DFT results

- dissociation of adsorbed N2H4 into NH2NH* and H* on Ru(0001) bearing 1.3 hexafluoroacetylacetonate per nm², 1.59 nm² cell, hfac: hexafluoroacetylacetonate: harmonic transition-state theory on RPBE//rev-vdW-DF2 (remark: any barrier to entering the layer is left out) log10 of the reactive sticking probability at 300 °C, assuming no blocking by the layer -1.5
- the reaction MoO2I2* → MoOI2* + O* on Mo(321) precovered with 5.4 I per nm², 1.11 nm² cell: harmonic transition-state theory on RPBE//rev-vdW-DF2 (remark: the barrier may be far too high, as the path may not begin at the reactant's lowest pose; may be too fast, as any rise to the separated fragments isn't counted) log10 of the reactive sticking probability at 300 °C, assuming no blocking by the layer -3.4
- reaction RhCp(CO)2* → Rh(CO)2* + (Cp)* on Rh(211) precovered with 7.9 O per nm², A = 1.78 nm²: harmonic transition-state theory on RPBE//rev-vdW-DF2 (remark: the layer rearranges into a higher form than its reference, and a lower one may exist; may be too fast, as any rise to the separated fragments isn't counted) log10 of the reactive sticking probability at 300 °C, assuming no blocking by the layer -16.4
- HCOOH(ads) → HCO(ads) + OH(ads) on EtCp-precovered Ir(211) (1.6 (EtCp) per nm²), A = 1.82 nm²: harmonic transition-state theory on r2SCAN+rVV10//rev-vdW-DF2 (remark: the same calculation in rev-vdW-DF2 missed its lab check on clean surfaces' barriers; any barrier to entering the layer is left out) log10 of the reactive sticking probability at 300 °C, assuming no blocking by the layer 0.0